Simulation summary

| Formula | Symmetry | Case | Theory | E_form [eV atom⁻¹] |
|---|---|---|---|---|
| Mg4Pt5ZnGe5 | I-4 | - | DFT (PBEsol) | -0.5 |
| HgSb2O6 | P-31m | - | DFT (r2SCAN) | -1.3 |
| ScZrC2 | R-3m | - | DFT (r2SCAN) | -0.7 |
| ReRh | P-6m2 | - | DFT (r2SCAN) | -0.1 |
| trirutile zinc tantalate | - | - | r²SCAN+D4 | -2.8 |
| KCuSnSe3 | P2221 | - | hybrid DFT (HSE06) | -0.7 |
| Ti3H5Se8 | P-1 | - | r²SCAN+D4 | -0.7 |
| NaZnAs | Pnma | - | r²SCAN+rVV10 | -0.5 |
| BeGeN2 | P-4m2 | - | hybrid DFT (HSE06) | -0.7 |
| PdAsTe | P213 | - | DFT (r2SCAN) | -0.3 |
| BeThB2O6 | P21/c | nonmagnetic calculation | DFT (r2SCAN) | -3.0 |
| Na2CdGeO4 | Pc | - | DFT (r2SCAN) | -1.8 |